Computed values

We ran PBE+D3(BJ) on a free-standing 2D crystal of monoclinic ZrSnS2Se2 [P2/m, #10] (2-layer-thick film) (remark: doubtful) and found that its near-Fermi-level density of states (DOS, window half-width ≈ 0.2 eV) is 0.134 states/eV per atom.

We ran optB88-vdW on MnP-type chromium monophosphide(100) (film thickness 7.9 Å) (remark: doubtful) and found that its near-Fermi-level density of states (DOS, window half-width ≈ 0.2 eV) is 0.966 states/eV per atom.

We ran DFT (LDA) on Pt [Fm-3m] and found that its near-Fermi-level density of states (DOS, window half-width ≈ 0.2 eV) is 1.716 states/eV per atom and its mean magnitude of the group velocity on the Fermi surface is 4.485 10⁵ m/s.

When orthorhombic Co2NiSi6(100) [Immm, #71] (film thickness 3.8 Å) is calculated with DFT-PBE, the near-Fermi-level density of states (DOS, window half-width ≈ 0.2 eV) is 0.543 states/eV per atom.

We ran DFT-r2SCAN on orthorhombic TiMoSi2(100) [Pmn2_1, #31] (film thickness 5.9 Å) and found that its near-Fermi-level density of states (DOS, window half-width ≈ 0.2 eV) is 0.694 states/eV per atom.

We ran DFT-PBE on the (11-20) surface of Ge3C [P-6m2] (3.6 Å film) (remark: doubtful) and found that its near-Fermi-level density of states (DOS, window half-width ≈ 0.2 eV) is 0.393 states/eV per atom.

We ran DFT-PBE on B2 rhodium aluminide(110) (film thickness 6.4 Å) and found that its near-Fermi-level density of states (DOS, window half-width ≈ 0.2 eV) is 0.476 states/eV per atom.

When the (010) surface of CrFeTe2 [Imm2] (5.7 Å film) is calculated with DFT-PBE, the near-Fermi-level density of states (DOS, window half-width ≈ 0.2 eV) is 0.675 states/eV per atom, the spin polarization near the Fermi level is 10.78 % and the maximum local spin moment is 3.460 Bohr magnetons.

We ran DFT-r2SCAN on the (11-20) surface of MnCo [P-6m2] (7.3 Å film) and found that its near-Fermi-level density of states (DOS, window half-width ≈ 0.2 eV) is 0.954 states/eV per atom, its spin polarization near the Fermi level is -37.48 % and its maximum local spin moment is 3.899 Bohr magnetons.

When orthorhombic WVO4(100) [Cmmm, #65] (film thickness 6.6 Å) is calculated with DFT-PBE, the near-Fermi-level density of states (DOS, window half-width ≈ 0.2 eV) is 0.292 states/eV per atom, the spin polarization near the Fermi level is 47.00 % and the maximum local spin moment is 0.998 Bohr magnetons.

We ran PW91 on the (11-20) surface of ZrTi2C [P63/mmc] (6.1 Å film) and found that its near-Fermi-level density of states (DOS, window half-width ≈ 0.2 eV) is 1.170 states/eV per atom.

When hcp technetium(10-10) (film thickness 11.8 Å) is calculated with rev-vdW-DF2, the near-Fermi-level density of states (DOS, window half-width ≈ 0.2 eV) is 0.944 states/eV per atom.